Computed values

Within r2SCAN, B-type CoSi2/Si (1/3 B in plane 2, doping 3 × 10²⁰ cm⁻³) is found to have a Fermi level's depth in the slab's own bands of 0.085 eV, a log10 of the n-type contact resistivity of -8.16 Ω cm² and a log10 of the p-type contact resistivity of -9.23 Ω cm².
Within r2SCAN, A-type NiSi2/Si at a doping level of 3 × 10²⁰/cm³ is found to have a Fermi level's depth in the slab's own bands of 0.00 eV, a log10 of the n-type contact resistivity of -8.81 Ω cm² and a log10 of the p-type contact resistivity of -8.90 Ω cm².